Ta₂Ni₂Ga [Cmmm, No. 65]; r2SCAN; optical absorption per unit volume of a small spherical particle in water between 400 and 700 nm 12 μm²/μm³; optical absorption per unit volume of a small spherical particle in water between 700 and 1350 nm 4.7 μm²/μm³
monoclinic Berthollet's salt; r2SCAN; size of the Cl NMR quadrupolar coupling C_Q 55.5 MHz; highest NQR transition frequency for Cl 27.7 MHz